With transition-state theory on HSE06-D3(BJ)//r2SCAN+rVV10, we obtain for the etch step (*NH)SiF2(CH3) + HF(g) + NH3(g) → *NH2 + NH3(g) + SiF3(CH3)(g) (HF breaking the last Si-N back bond, with NH3 as the proton's relay) on α-cristobalite SiO2(101) surface with 4.9 single silanols/nm² (periodic slab with a lateral area of 1.63 nm²) (remark: r2SCAN+rVV10 missed its lab check on barriers; a lower path may exist; a proton is already shared or passed in the adsorbed state; the products lie above the transition state) a log base 10 of the per-second reaction rate constant of the adsorbed species at 25 °C of 3.7, a log base 10 of the per-second reaction rate constant of the adsorbed species at 250 °C of 8.0 and a log base 10 of the per-second reaction rate constant of the adsorbed species at 600 °C of 10.2.

With rev-vdW-DF2, we obtain for the band of the O-H stretch of hydrogen-bonded OH bonded to two Al (the lower in wavenumber of 2 such; 2 modes per cell) at the reacting site before the step O-SiMe3* + TiCl4 → O-TiCl3* + SiMe3Cl (earlier: SiMe3(NMe2) binds at O-H and loses NMe2 as HNMe2) on surface-hydroxylated α-Al2O3(0001) with bridge-bonded OH at an areal density of 15.3 nm⁻² (lateral cell size 1.4 nm²) a bond length averaged over the stretching bonds of 0.985 Å.

Calculations on a Cl atom (bonded to Hf of the surface) of reacted HCl (split into Cl (on Hf) and H (on O)) on amorphous HfO2 with 6.7 F per nm² (coverage 0.84 per nm²) with PBEsol ΔSCF on r2SCAN+rVV10 geometries (remark: its lab check passed, but had no case like this; one small patch, and a learned potential made the glass; the surface is metastable, as it has a lower form; other products may be lower) yield a Cl 2p3/2 binding energy (referenced to the vacuum level of the adsorbate-free surface, calibrated to one measured line) of 203.39 eV.

Calculations on a Si atom (bonded to 3 N at 1.73 to 1.80 Å; 1.7 Å from the defect's centre; 4.5 Å into the amorphous Si3N4 from the interface at the Ga face (0001) of GaN) at an N vacancy (charge 0; spin moment 1 μB; 3.4 Å into the amorphous Si3N4 from the interface at the Ga face (0001) of GaN) in a stack of Si3N4 on the polar faces of GaN with HSE06 ΔSCF (remark: atoms' shifts narrowly missed their lab check; one small model of the interface; the mean of any spin-split line; the frozen core made Si's shifts 12% too large in test molecules) yield a Si 2p core-electron binding energy shift (ΔCEBE), zeroed at the interior average of the amorphous Si3N4 film without the defect of -0.80 eV.

With optB88-vdW//rev-vdW-DF2, we obtain for the reaction RuCp2(g) + 45/4 O2(g) → Ru(s) + 10 CO2(g) + 5/2 H2(g) + 5/2 H2O(g) (remark: this method missed its lab check, putting depositions too far uphill) an electronic energy change of the reaction, ΔE of -46.90 eV, a reaction free energy ΔG(T = 200 °C, pi = 1 bar for each gas) of -48.44 eV, a reaction free energy ΔG(T = 300 °C, pi = 1 bar for each gas) of -48.75 eV and a reaction free energy ΔG(T = 400 °C, pi = 1 bar for each gas) of -49.07 eV.

With RPBE on r2SCAN geometries, we obtain for an V atom inserted into amorphous TaB2 (inserted into the largest voids, then relaxed, average over sites) (remark: the same calculation in r2SCAN missed its lab check; a learned potential made the glass; single hops understate the barrier to diffusion) a lowest hopping barrier (single jump) of 2.95 eV and a saddle-point solution energy of the lowest-barrier hop vs. bulk V of 2.26 eV.

Calculations on a single Zn adatom at a close-packed step on the Nb(110) surface with RPBE (remark: the slab's magnetism may be an artefact) yield a step attachment energy at the ascending step edge, relative to the terrace (negative if bound to the step) of -0.482 eV.

With optB88-vdW//rev-vdW-DF2, we obtain for the reaction Ir(cyclo[C(CH2)CHCHCHCH])(cod)* → Ir(cod)* + cyclo[C(CH2)CHCHCHCH]* on Ir(100) (cod: 1,5-cyclooctadiene) (remark: the same calculation in rev-vdW-DF2 missed its lab check; an adsorbate's ring lies on the surface, and has nearly left its metal) an energy barrier for the surface reaction from the adsorbed initial state of 0.38 eV.

With r²SCAN, we obtain for oxygen vacancy with incorporated nitrogen near the interface between amorphous HfO2 and the amorphous In3GaZn2O8 beneath it (depth in a-In3GaZn2O8 = 6.4 Å, relative to interface 1) (remark: one site in one model; a lower structure may be missing; the defect moves or rebonds away from this site; includes a wider rearrangement of the stack; its depth differs with its charge; not checked against measurements) a detachment energy of nitrogen as a free atom when the Fermi level lies at the valence band edge of amorphous In3GaZn2O8 of 2.74 eV.

With LAK on r2SCAN geometries, we obtain for In2O3 (Ia-3) with Mo on 1.56% of the In sites (4.8×10²⁰ cm⁻³) (periodic array of neutral dopants, site beside 6 O, at the undoped r2SCAN lattice, site symmetry -3, no spin-orbit coupling) (remark: not checked against measurements; another form is close in energy, and other methods may prefer it; dopant states pin the Fermi level, so the carrier count is an estimate) an ε̄_d(maj) − EV of the Mo d level in the conduction band, majority spin of 2.28 eV, a lower edge of the majority-spin Mo d band in the conduction band relative to the VBM of 2.12 eV, an upper band edge of the majority-channel Mo d states in the conduction band relative to the VBM of 2.35 eV, an occupancy of the Mo d level in the conduction band, majority spin of 93 % and a share on Mo of the majority-spin Mo d level in the conduction band of 77 %.

With harmonic transition-state theory on RPBE//rev-vdW-DF2, we obtain for cleavage of RuF5* into RuF4* and F* on CsCl-structured RuSi(110) with Ru/Si termination and 10.3 preadsorbed F per nm² (simulation cell of 0.97 nm² in the surface plane) (remark: the surface itself rearranges; the layer rearranges into a lower form than its reference; an adsorbed state may be short-lived; the layer has a lower arrangement that the search missed; counts from the reactant's rearranged layer; the top may be too high, as its layer is in a higher form than the reactant's; the search may have missed a lower arrangement of the layer; may include a further rebuilding of the surface; the layer is metastable; no saddle was found on the path; may be too fast, as any rise to the separated fragments isn't counted) a log10 of the forward rate constant in s⁻¹ at 200 °C of 12.4, a log10 of the forward rate constant in s⁻¹ at 300 °C of 12.7 and a log10 of the forward rate constant in s⁻¹ at 400 °C of 13.0.

With LAK on r2SCAN geometries, we obtain for an O atom (neighbours Ga at 1.93 Å (which has 4 O), Zn at 1.94 Å (4 O), Ga at 2.00 Å (3 O), Zn at 2.07 Å (4 O); 1.7 Å from the defect) at an O vacancy (charge 0; the missing O was bonded to 2 Ga and 1 Zn; nearest metals Ga at 1.4 Å, Zn at 1.8 Å, Ga at 2.0 Å, Zn at 3.1 Å and Zn at 3.2 Å) in amorphous GaZnO_x (Ga/Zn = 1/1) (remark: such values missed their lab check; a learned potential made the glass) a C_Q (e²qQ/h) of ¹⁷O of -1.55 MHz and an EFG asymmetry parameter η of 0.57.

With GGA-PBEsol, we obtain for defective anatase TiO2 (16 f.u. cell, 2 Ti → W, 1 Ti vacancy) (relaxed to zero stress, lowest-energy configuration sampled, SG C2, axes as in ideal anatase, a ≤ b) (remark: not checked against measurements; includes local shifts around the defects) a mean polar off-centring of titanium along the a axis of 0.007 Å, a mean Ti polar displacement along the b axis of 0.007 Å, a site-averaged Ti polar displacement δc of 0.000 Å and an ionic polarization calculated from formal charges of 2.9 μC/cm2.

Calculations on an O atom (bonded to 1 In and 3 Zn; 3.70 Å from the defect) at interstitial H (charge +1; as a hydroxyl; nearest metals Zn at 2.2 Å, In at 2.5 Å, In at 2.7 Å, Zn at 2.8 Å and Zn at 2.9 Å) in amorphous InZnO_x (In/Zn = 1/2) with HSE06 on r2SCAN geometries (remark: such values missed their lab check; a learned potential made the glass) yield a C_Q (e²qQ/h) of ¹⁷O of 3.77 MHz.

With LC-ωPBE-D3(BJ)/SMD//B3LYP-D4, we obtain for the breaking by HF2⁻ in the presence of NH4⁺, in water, of the Si-Si bond of an edge Si(OH)2-Si on a ten-atom silicon cage capped with H (a (100)-face cluster model of silicon) (reactants plus 3 explicit H2O, preformed etchant complex conc. 1 M, associative mechanism) (remark: this method missed its lab check) a maximum Gibbs energy rise from the reactants or any minimum to a later transition state at 25 °C of 60.3 kJ/mol and a per-bond log10 TST rate (rate in s⁻¹) for 1 M preassociated etchant at T = 25 °C of 2.2.

Calculations on a free-standing (100) slab of polar orthorhombic (Pca21) Hf0.5Zr0.5O2 with 6 cation layers (spontaneous polarization along c, alternate-plane Hf/Zr ordering, 1×2 surface cell, unterminated, 2 Dy_Hf and 1 V_O in a 51 Å² cell, dopants in the central cation layers) with r2SCAN on r2SCAN+rVV10 geometries (remark: not checked against measurements; the doped film is only metastable; includes a rearrangement of a face) yield an E_sol per Dy (bixbyite Dy2O3 → monoclinic HfO2) of 0.599 eV per Dy.

Calculations on NiHCl on Al-terminated NiAl(100) with rev-vdW-DF2 yield a shortest Ni-Al distance (adsorbate Ni, surface Al) of 2.35 Å, a d_min(Ni_ads-Ni_surf) of 2.73 Å, a shortest Cl-Al distance (adsorbate Cl, surface Al) of 2.28 Å, a shortest H-Al distance (adsorbate H, surface Al) of 1.74 Å, an intra-adsorbate Ni–Cl bond length of 2.34 Å and an intra-adsorbate Ni–H bond length of 1.65 Å.

Calculations on an O atom (in CHO2; bonded to C, and to In of the surface; one of 2 alike) of the adsorbed product of the step OH* + HCOOH → O2CH* + H2O on hydroxylated bixbyite In2O3(111), with 3.4 bridging OH per nm² (coverage 0.56 per nm²) with r2SCAN ΔSCF on r2SCAN+rVV10 geometries (remark: not checked against measurements; the product may have lower forms) yield a ΔBE(O 1s) vs. O bonded to C in HCOOH(g) of -2.48 eV, an initial-state term of ΔEB(O 1s) relative to O attached to C in HCOOH gas of -0.45 eV and a final-state relaxation contribution to the O 1s chemical shift from oxygen bonded to carbon in the free HCOOH molecule of -2.03 eV.

With LAK on r2SCAN geometries, we obtain for an O atom (bonded to 3 In; 3.85 Å from the defect) at interstitial H (charge +1; as a hydroxyl; nearest metals In at 2.6 Å, Ga at 2.6 Å, In at 2.7 Å, In at 3.1 Å and In at 3.2 Å) in amorphous mixed oxide of indium, gallium and zinc in the atomic proportions 2:1:3 (remark: such values missed their lab check; a learned potential made the glass; includes a lasting rearrangement of the glass) a C_Q (e²qQ/h) of ¹⁷O of 5.23 MHz.

With HSE06 ΔSCF on r2SCAN+rVV10 geometries, we obtain for a C atom (bonded to H and 2 C, and to Si of the surface) of intact adsorbed Pt(MeCp)Me3 on bare β-Si3N4(0001) (coverage 0.67 per nm²) (remark: not checked against measurements; the surface is metastable, as it has a lower form; partly dissociated, with a bond stretched by over 18%; at best metastable, as a reacted form is lower) a core-level C 1s binding-energy shift (relative to C bonded to H, 2 C and Pt in gaseous Pt(MeCp)Me3, 1.41, 1.43 and 2.33 Å from its heavy neighbours) of -0.47 eV.

With r2SCAN+rVV10, we obtain for an AP-stacked heterobilayer of GaSe-structured AlSe over SnS2 with the AbC AccA stacking sequence (stacking order: bottom → top, anions: uppercase, in-plane lattices: strained to match) (remark: not checked against measurements) a theoretical band gap Eg of 0.92 eV.

With harmonic transition-state theory on rev-vdW-DF2, we obtain for the reaction HfCp2(NH)* → HfCp(NH)* + (Cp)* on Hf/N-terminated HfN(100) (remark: this method missed its lab check on barriers; an adsorbate's ring lies on the surface, and has nearly left its metal) a log10 of the forward rate constant in s⁻¹ at 200 °C of 10.5, a log10 of the forward rate constant in s⁻¹ at 300 °C of 11.0 and a log10 of the forward rate constant in s⁻¹ at 400 °C of 11.4.

Calculations on the gas-phase oxidative addition of HI to RuCl4 to form RuHCl4I with ωB97X-D3(BJ) yield a R_I–H (reacting bond in reactant 2) of 1.61 Å, a Mayer's bond order for the reacting iodine-hydrogen bond in the second-listed reactant of 0.99 and a Hirshfeld partial charge on the I atom of the second reactant of -0.06 e.

With rev-vdW-DF2//r2SCAN+rVV10, we obtain for the ligand transfer F* + SiBr4 → Br* + SiFBr3, which hands Br to a top Zn atom (originally bonded to 5 F) on (110)-oriented ZnF2 surface (lateral cell area of 1.65 nm²) (remark: not checked against measurements) an adsorption energy E_ads prior to reaction, with negative values for exothermic adsorption of -0.71 eV, an E_rxn, isolated reactants to isolated products of -0.92 eV, a reaction energy from the separated reactants to the adsorbed products, before desorption of -1.06 eV and a desorption energy (E_des) of the gas-phase product of 0.14 eV.

With r2SCAN ΔSCF on r2SCAN+rVV10 geometries, we obtain for a Si atom (in Cl2Si; bonded to 2 Cl, and to 2 O of the surface) of the adsorbed product of the step SiCl3* → SiCl2* + Cl* (earlier: Si2Cl6 dissociates at its bond to SiCl3; SiCl3 = trichlorosilyl) on clean wz-ZnO(10-10) surface (adsorption density 0.75 nm⁻²) (remark: its lab check passed, but had no case like this; the product may have lower forms) a Si 2p3/2 binding energy (referenced to the vacuum level of the adsorbate-free surface, calibrated to one measured line) of 108.05 eV.

With rev-vdW-DF2, we obtain for atomic P on the Si/Ti-terminated C54-TiSi2(131) surface (a < b < c convention, 1.4 P nm⁻², ground-state site) a vertical position of P above the clean surface's outermost atoms of 1.13 Å, a nearest-neighbor P–Si distance of 2.33 Å, a nearest-neighbor P–Ti distance of 2.73 Å and a Bader net atomic charge Q(P) of -1.00 e.

With rev-vdW-DF2, we obtain for HCl* dissociation to Cl* + H* on Si-terminated CoSi2(111) at a preadsorbed N density of 5.4 nm⁻² (simulation cell of 1.12 nm² in the surface plane) (remark: this method missed its lab check on clean surfaces' barriers; the surface itself rearranges; the layer rearranges into a lower form than its reference; an adsorbed state may be short-lived; only a state on top of the layer, and a chemisorbed one may have been missed; counts from the reactant's rearranged layer; may include a further rebuilding of the surface; the layer is metastable) an energy barrier for the surface reaction from the adsorbed initial state of 0.18 eV.

Calculations on interstitial H near the a-ZrO2/a-Al2O3 interface (host a-Al2O3, depth from interface 2: 0.3 Å, bonded neighbors: 1 O at q = +1, 2 Zr at q = -1) with HISS (remark: one site in one model; shallow levels aren't counted) yield a q(EF = E_VBM), a-ZrO2 of 1 e and a defect charge state with the Fermi level at the conduction band edge of amorphous ZrO2 of -1 e.

With optB88-vdW//rev-vdW-DF2, we obtain for the surface reaction HCHO(ads) → CH2(ads) + O(ads) on Mo(110) precovered with 2.3 ethylcyclopentadienyl groups per nm² (simulation cell of 1.75 nm² in the surface plane) (remark: the same calculation in rev-vdW-DF2 missed its lab check on clean surfaces' barriers; any barrier to entering the layer is left out) a transition-state energy referenced to the vapour-phase reactant of -1.85 eV.

With TASK on r2SCAN+rVV10 geometries, we obtain for a shorted capacitor of polar (Pca21) Hf0.5Zr0.5O2 (001) between W(110) electrodes (8 cation planes thick, ordered alloy, bcc W strained to fit the film, abrupt single-domain model, polarization counted from cubic fluorite, with Ti in place of the metal of the electrode's first plane at its top interface, polarized toward the top interface) (remark: the same calculation in HSE06 missed its lab check; a band edge is near the Fermi level in r2SCAN+rVV10, so carriers may spill into the film; electrons in the film probably pin an interface's barrier) a Φn (P pointing away from the interface) of 1.65 eV, an electron Schottky barrier height with polarization pointing toward the interface of 0.29 eV, a φBp at the interface where P points from the electrode into the film of 3.67 eV and a p-type Schottky barrier with polarisation pointing towards the interface of 5.02 eV.

Calculations on c-Si (Fd-3m) at a substitutional V doping level of 7.7×10²⁰ cm⁻³ (atomic fraction 1.56%) (neutral dopants on a regular lattice, r2SCAN cell of the dopant-free crystal, SOC off) with r²SCAN (remark: not checked against measurements; its carriers are neither clearly free nor bound) yield a mag. moment/dopant of 2.82 μ_B, a V magnetic moment of 2.13 μ_B and a spin moment on the atoms adjacent to V of -0.06 μ_B.

With r²SCAN, we obtain for an In atom (bonded to 5 O; 3.63 Å from the defect) at an O vacancy holding one H (charge +1; as H on metal; the missing O was bonded to 2 In and 1 Ga; nearest metals Ga at 1.9 Å, In at 2.1 Å, In at 2.2 Å, In at 3.4 Å and In at 3.6 Å) in amorphous InGaO_x (In/Ga = 2/1) (remark: such values missed their lab check, which had only other elements; a learned potential made the glass) a ¹¹⁵In quadrupolar coupling constant C_Q of 309 MHz and an EFG asymmetry parameter η of 0.22.